First-principles data

- Ag2PbNpBr8 (P-1, #2): r²SCAN+U valence band edge splitting ΔEv between spin channels 0.07 eV, fully spin-polarised energy range at the bottom of the conduction band 0.86 eV
- V5Se4 (C2/m, #12): DFT-r2SCAN bulk modulus B0 61 GPa
- RbBe2(BO3)F2 (R-3c, #167): DFT-r2SCAN average atomic basin volume of rubidium from Bader analysis 26.3 Å3, average atomic basin volume of beryllium from Bader analysis 1.3 Å3, average atomic basin volume of boron from Bader analysis 1.7 Å3, average atomic basin volume of oxygen from Bader analysis 15.3 Å3, average atomic basin volume of fluorine from Bader analysis 17.1 Å3
- Zn7Al2 (P-31m, #162): DFT-r2SCAN interband part of Im ε(ω) at a photon energy of 0.5 eV 204, interband part of Im ε(ω) at a photon energy of 0.75 eV 112, interband part of Im ε(ω) at a photon energy of 1 eV 48, interband part of Im ε(ω) at a photon energy of 1.25 eV 24, interband part of Im ε(ω) at a photon energy of 1.5 eV 13, interband part of Im ε(ω) at a photon energy of 2 eV 8.6
- Nb5WMo4 (P4/mmm): DFT-r2SCAN hyperbolic window width 0.00 eV, average imaginary part of the interband relative permittivity (800–2500 nm) 31
- Cs2TlCrF6 (Fm-3m, #225): DFT-HSE06 calculated min. direct gap 5.73 eV, calculated electronic band gap Eg with SOC included 5.53 eV
- LaIrIn2 (Cmcm, #63): DFT-r2SCAN average atomic basin volume of lanthanum from Bader analysis 22.6 Å3, average atomic basin volume of iridium from Bader analysis 25.9 Å3, average atomic basin volume of indium from Bader analysis 22.5 Å3
- C24H22N4O6 (P-1, #2): r²SCAN+rVV10 average partial charge on carbon by Bader partitioning 0.24 e, average partial charge on hydrogen by Bader partitioning 0.22 e, average partial charge on oxygen by Bader partitioning -1.05 e, average partial charge on nitrogen by Bader partitioning -1.04 e
- Rh4AuIn5 (P4/mmm): DFT-r2SCAN modulus of rigidity (G) 35.4 GPa, tensile modulus 98.4 GPa, negative ratio of transverse to axial strain 0.39, D_calc 11.5 g/cc, bulk modulus −V(∂P/∂V) 150 GPa, universal anisotropy 1.1
- Y7FeBr12 (P-1, #2): r²SCAN+rVV10 shifted to the HSE06 gap refractive index extrapolated to infinite wavelength 2.82, high-frequency dielectric constant 7.95, RI at 589 nm 2.51, long-wavelength birefringence 0.407, Δn at 589 nm 0.361, direct absorption edge (α = 1 μm⁻¹) 0.51 eV
- AgMnAsS3 (P4_322, #95): DFT-r2SCAN enthalpy of formation -0.47 eV per atom
- LaPdAuGe2 (I-4m2, #119): DFT-r2SCAN atomic volume 20.1 Å³/atom